Calculated properties

red copper oxide [Pn3̄m, cubic], N_O | the study of a defect (r²SCAN, against HSE06's band edges) | energy of formation of the defect with the Fermi energy at the gap centre, in the growth limit that favours it: 2.20 eV
Sn(PO₄)(OH) [P1̄, triclinic] | HSE06 | formation enthalpy: -1.88 eV per atom
Hf₃Fe₈Al [R3m, rhombohedral] | r²SCAN | mean atomic volume: 14.0 Å³ per atom
TaNi₂ [I4/mmm, tetragonal] | r²SCAN | average vacancy-set energy: 2.34 eV